Simulation summary

Formula  Functional  Density of electronic states g(E) within roughly 0.2 eV on either side of the Fermi level [states/eV per atom]
C15 Al$_2$Sc  RPBE  0.607